DFT results

Calculations on La2W in I4/mmm with rMS-RPBEl yield a density of states within about 0.2 eV of the Fermi level of 1.207 states/eV per atom and a mean Fermi velocity of 3.499 10⁵ m/s. Calculations on Cu$_3$Ag$_5$ in P2/m, no. 10 (+0.8% equibiaxial strain in (001)) with HISS yield a density of states within about 0.2 eV of the Fermi level of 0.240 states/eV per atom. With r2SCAN+D4, we obtain for Au$_2$Lu in P6/mmm, no. 191 (+1.2% uniaxial strain parallel to [0001]) a density of states within about 0.2 eV of the Fermi level of 0.565 states/eV per atom, a mean Fermi velocity of 6.217 10⁵ m/s, an energy relative to the unstrained cell of 1.154 meV/atom and a uniaxial stress, positive in tension of 1.382 GPa. Calculations on hcp Fe in P63/mmc with optB88-vdW yield a density of states within about 0.2 eV of the Fermi level of 1.276 states/eV per atom and a mean Fermi velocity of 3.512 10⁵ m/s. Calculations on Co$_2$Fe$_4$SiGe in P$\bar{4}$m2, no. 115 with r2SCAN yield a density of states within about 0.2 eV of the Fermi level of 0.604 states/eV per atom, a spin polarisation near the Fermi level of -28.07 % and a largest spin moment on one atom of 2.826 μB. With rev-vdW-DF2, we obtain for ZrTi$_2$Se$_5$Te in P3m1, no. 156 a density of states within about 0.2 eV of the Fermi level of 0.310 states/eV per atom. With r2SCAN, we obtain for HgKBr$_3$ in Pm$\bar{3}$m, no. 221 a density of states within about 0.2 eV of the Fermi level of 0.145 states/eV per atom, a shear modulus (Hill average) of 8.90 GPa, a Young's modulus (Hill average) of 24.13 GPa, an elastic constant C11 of 44.51 GPa, an elastic constant C12 of 19.75 GPa and an elastic constant C44 of 7.11 GPa. Calculations on PtSnWS$_6$ in P3m1, no. 156 with HSE06 yield a density of states within about 0.2 eV of the Fermi level of 0.107 states/eV per atom. Calculations on Cu$_2$Ca$_2$BaSi$_2$ in R$\bar{3}$m, no. 166 (at the lattice parameters of BaCa$_2$Cu$_2$Ga$_2$) with PBEsol yield a density of states within about 0.2 eV of the Fermi level of 0.514 states/eV per atom. Calculations on InGa3N3As in R3m with HSE06 (remark: doubtful) yield a density of states within about 0.2 eV of the Fermi level of 0.109 states/eV per atom. Calculations on A15 Cr3Pt in Pm-3n with r2SCAN yield a density of states within about 0.2 eV of the Fermi level of 1.383 states/eV per atom. With PBEsol, we obtain for YSi2 in P6/mmm (-1% uniaxial strain along [0001]) a density of states within about 0.2 eV of the Fermi level of 0.579 states/eV per atom, a mean Fermi velocity of 6.918 10⁵ m/s, an energy relative to the unstrained cell of 0.714 meV/atom and a uniaxial stress, positive in tension of -1.271 GPa.